Calculated properties

Within r²SCAN+rVV10, Sn-doped t-ZrO2 (P42/nmc, 6.25% Sn on cation sites) (clamped to the polar phase's (001) plane at -2% biaxial strain, in its own lowest orientation, one quasi-random Zr30Sn2O64 cell) (remark: this method missed its lab check) is found to have a mean strain-clamped static permittivity, electronic plus ionic of 51.5, a mechanically clamped static dielectric constant in the film's thickness direction, with the fourfold axis in that direction of 18.1, a smallest eigenvalue of the static εr tensor at zero strain change of 18.1, an ε2^S (static, ε1^S ≤ ε2^S ≤ ε3^S, principal values) of 59.9 and a largest principal low-frequency dielectric constant, clamped (fixed strain) of 76.3.

the Σ3 (112)[1-10] symmetric tilt GB of CsCl-prototype NiAl (pulled along its normal at 0 K with the lateral lattice held, 44-site bicrystal 4.0 Å across at its narrowest with boundaries 13 Å apart, 450 eV cutoff, strain counted from the clean bicrystal's length, tension positive) was studied in r²SCAN, where its normal traction at 15.75% strain equals 25.3 GPa and its normal traction at 16.5% strain equals 24.4 GPa.

The Cl-N pair (Cl off-centre on a vacant Ru site and interstitial N) in ruthenium (#194) (96-site supercell) was studied in r²SCAN, where its Cl–N distance in the lowest-energy configuration found equals 2.50 Å.

the reaction CH2C(CH2)NH* → CH2C(CH2)N* + H* on Hf/N-terminated HfN(100) was studied in harmonic transition-state theory on r²SCAN+rVV10//rev-vdW-DF2 (remark: the same calculation in rev-vdW-DF2 missed its lab check on barriers), where its log10 of the forward rate constant in s⁻¹ at 200 °C equals -1.3, its log10 of the forward rate constant in s⁻¹ at 300 °C equals 1.2, its log10 of the forward rate constant in s⁻¹ at 400 °C equals 3.0 and its log₁₀(k_−1/s⁻¹), reverse step, per site with θ = 1 for each reacting adsorbate, T = 300 °C equals -0.6.

Within r²SCAN, a defect pair of a B-on-Mg substitution and a Ga-on-Mg substitution (B_Mg–Ga_Mg) in B1 MgO (charge +2, Cs symmetry, local vibrational mode: the highest of 4) (remark: its lab check passed, but had no case like this) is found to have a ¹¹B→¹⁰B isotope shift of the harmonic frequency for the defect's B atom of 41.9 cm^-1.

the surface reaction between Al(CH3)3Cl* and WO2Cl* giving Al(CH3)2Cl* and WO2(CH3)Cl* on tungsten (110) was studied in harmonic transition-state theory on r²SCAN+rVV10//rev-vdW-DF2 (remark: the same calculation in rev-vdW-DF2 missed its lab check on barriers; a bond is so stretched that an adsorbate may be little more than its pieces; only an estimate, as no saddle converged), where its log10 of the forward rate constant in s⁻¹ at 200 °C, per site at unit coverages equals 2.4, its log10 of the forward rate constant in s⁻¹ at 300 °C, per site at unit coverages equals 4.0 and its log10 of the forward rate constant in s⁻¹ at 400 °C, per site at unit coverages equals 5.2.

Within rev-vdW-DF2//r²SCAN+rVV10, the etch step (*O)3Si(OCH3) + H2O(g) → (*O)3Si(OH) + CH3OH(g) (H2O replacing OCH3) on α-cristobalite SiO2(101) with 4.9 × 10¹⁴ OCH3 cm⁻² (1.63 nm² cell) (remark: not checked against measurements) is found to have an E_ads of the reactant (negative if bound) of -0.42 eV, an overall reaction energy (isolated reactants to isolated products) of 0.17 eV, an E(separated products) − E(separated reactants) at the best site found of 0.08 eV, an E(adsorbed products) − E(separated reactants) of -0.21 eV and an energy required to desorb the volatile reaction product of 0.38 eV.

Within RPBE//rev-vdW-DF2, Ir(CH2CHCH2)(ads) → Ir(CH2CHCH)(ads) + H(ads) on Si-terminated IrSi(011), axes b < a < c, at an Si precoverage of 15.3 nm⁻² (1.57 nm² cell) (remark: the surface itself rearranges; an adsorbed state may be short-lived; the layer is metastable) is found to have an Ea from the adsorbed reactant of 2.45 eV.